Simulation summary

In2AlP3 (space group I-4m2); r²SCAN; rms displacement along one axis at 0 K (In): 0.040 Å; rms displacement along one axis at 0 K (Al): 0.052 Å; rms displacement along one axis at 0 K (P): 0.049 Å